Simulation summary

formula	symmetry	system	functional	remark	result
V₅S₄	I4/m, no. 87	substitutional Pd on the vanadium site (7-fold site), 1 in every 15 substituted	DFT-HSE06	doubtful: it includes the strain energy of another functional's geometry	substitutional energy 1.7 eV
anhydrous magnesium oxalate	P2₁/c, no. 14	neutral Cu at an interstitial site, 28-atom simulation cell	DFT-HSE06	-	calculated gap between the highest occupied and lowest unoccupied levels 0.000 eV
Al₈NP₇	P-4m2, no. 115	neutral P interstitial, 64-atom simulation cell	optB88-vdW	-	calculated widest gap in the density of states around E_F 0.945 eV; calculated gap between the highest occupied and lowest unoccupied levels 0.000 eV
double perovskite RuGdSr₂O₆	-	neutral antisite Gd on the Sr sublattice, 40-atom simulation cell	DFT-PBEsol	not the ground state	net spin magnetization integrated over the cell 46 μB; maximum spin magnetic moment on a single atom 6.896 μB
Al₂Ga₃In₃N₈	Pm, no. 6	neutral antisite In on the Ga sublattice (site 3 of 3), 32-atom simulation cell	DFT-r2SCAN	-	mean outward relaxation of the nearest neighbours around the defect 0.132 Å; largest atomic shift in the host crystal 0.152 Å
Al₃NiCo₂	P3m1, no. 156	(11-20) face, 5.4 Å thick film	DFT-HSE06	doubtful: it includes the strain energy of another functional's geometry	specific surface energy 1.5 J m⁻²
Ca₂K₂PAs	P4mm, no. 99	substitutional Ge on the As site, 1 in every 4 substituted	WC	-	net spin magnetization integrated over the cell 1 μB; maximum spin magnetic moment on a single atom 0.570 μB
Y3Al3In2N8	P2/m	-	MACE-MPA-0 (machine-learned potential)	-	formation enthalpy -0.9 eV atom⁻¹
Al₅In₂As₅Sb₂	Cm, no. 8	neutral Sb vacancy defect (site 2 of 2), pure-element reservoirs, 42-atom supercell	DFT-PBEsol	-	ΔE_f 2.9 eV
cobalt phosphosulphide	Pmn2₁, no. 31	neutral antisite Co on the S sublattice, pure-element reservoirs, 24-atom supercell	DFT-r2SCAN	-	ΔE_f 3.7 eV
nickel(II) metavanadate	Amm2, no. 38	-	DFT-HSE06	-	magnetic moment 0.2 Bohr magnetons per atom
MgRh2Pt	P4/mmm	neutral Rh vacancy, 32-atom cell, from the pure elements	PET-OMAD-S (machine-learned potential)	-	ΔE_f 1.3 eV
Dy2Pd2Cd	P4/mbm	-	PBEsol+U	-	mean atomic volume 21 Å3/atom
Pd2AuCuSn4	P-3m1	(10-10) surface, 10.7 Å film	HSEsol	doubtful: it includes the strain energy of another functional's geometry	specific surface energy 1.0 J m⁻²
Co₂V₃Ta	Fmm2, no. 42	-	SOGGA11	-	mean atomic volume 14 Å3/atom
BiInNi₂	P-6m2, no. 187	substitutional Sn on the Bi site (site 1 of 2), 1 in every 9 substituted	DFT-r2SCAN	-	electronic density of states near the Fermi level (within about 0.4 eV) 0.609 states/eV per atom